Simulation summary

Compound  System  Theory  Result
gaseous RuCl2(CO)3⁺  doublet, cation of: tricarbonyldichlororuthenium  ωB97X-D3(BJ)  spin population per CO ligand (Hirshfeld) 0.00
gaseous Mo(EtCp)(CO)2(NO)⁻  doublet, anion of: dicarbonyl(ethylcyclopentadienyl)(nitrosyl)molybdenum  ωB97X-D3(BJ)  spin population per CO ligand (Hirshfeld) 0.04; Hirshfeld spin population on the nitrosyl ligand 0.93
gaseous MnBr(CO)4⁻  doublet, anion of: bromotetracarbonylmanganese  ωB97X-D3(BJ)  spin population per CO ligand (Hirshfeld) 0.05